| compound | symmetry | theory | remark | result |
|---|---|---|---|---|
| Ag(111)/LaBO$_3$(011) Schottky contact | - | r2SCAN+rVV10 with HSE06 band edges | this method failed a lab check: a barrier's change between two metals on one substrate | electron barrier 3.84 eV; hole barrier 2.90 eV |
| PbSe(111)/WSe$_2$(0001) interface | - | r2SCAN+rVV10 | - | work of separation 0.260 J/m²; shortest distance across 3.38 Å; interface dipole -0.0189 eV |
| Pm-3m ScAl3(110) on Pnma LaLuO3(100) | - | r2SCAN+rVV10 with HSE06 band edges | this method failed a lab check: a barrier's change between two metals on one substrate | electron barrier 2.83 eV; hole barrier 3.72 eV |
| tetragonal Y$_4$In$_2$O | I4/mmm, tetragonal | DFT-r2SCAN | - | density 5.66 g/cm³; energy above competing phases 49 meV/atom; cohesive energy 4.74 eV/atom; states at Fermi level 0.17 per eV per atom |
| Au(110)/Sr$_2$Ta$_2$O$_7$(010) interface | - | r2SCAN+rVV10 | this method failed a lab check: work of separation | work of separation 0.733 J/m² |
| AlO$_2$H(100)/Al$_5$C$_3$N(0001) interface | - | r2SCAN+rVV10 | - | work of separation 0.910 J/m²; shortest distance across 1.10 Å; interface dipole -1.16 eV |
| BaS(100)/MgTe$_2$(100) interface | - | r2SCAN+rVV10 | - | work of separation 0.330 J/m²; shortest distance across 2.91 Å; interface dipole -1.03 eV |
| F-43m GaN(110) on Fm-3m Li2S(110) | - | r2SCAN+rVV10 | - | work of separation 0.906 J/m²; shortest distance across 2.07 Å; interface dipole 0.666 eV |
| BaSnF6(01-12) grown on SiO2(001) (I-42d), coincidence cell 2 | - | r2SCAN+rVV10 with HSE06 band edges | - | valence offset (film less substrate) -1.59 eV; conduction offset (film less substrate) -1.66 eV |
| KMgF$_3$(110)/Si(110), fit 4 | - | r2SCAN+rVV10 with HSE06 band edges | - | valence offset (film less substrate) -6.75 eV; conduction offset (film less substrate) 1.93 eV |
| A15 W(110)/Cu(110) interface, fit 2 | - | r2SCAN+rVV10 | - | work of separation 4.39 J/m²; shortest distance across 2.44 Å; contact potential 0.179 eV |
| W(110) on Sr-ended SrHfO3(101) (orthorhombic perovskite structure) | - | r2SCAN+rVV10 with HSE06 band edges | - | electron barrier 1.55 eV |
| rhombohedral Cd$_4$TeS$_3$ | R3m, rhombohedral | an estimate of the branch point (r2SCAN) | - | height of the branch point above the valence-band top 0.34 eV |
| TaNi$_3$(010)/Cr(110) interface | - | r2SCAN+rVV10 | - | work of separation 4.79 J/m²; shortest distance across 2.35 Å; contact potential -0.000242 eV |
| AuSn$_4$(110)/PbTe(100) interface, fit 2 | - | r2SCAN+rVV10 | this method failed a lab check: work of separation | work of separation 0.605 J/m² |
| BiF$_3$(010)/YBO$_3$(100) interface | - | r2SCAN+rVV10 | - | work of separation 1.53 J/m²; shortest distance across 2.19 Å; interface dipole 1.87 eV |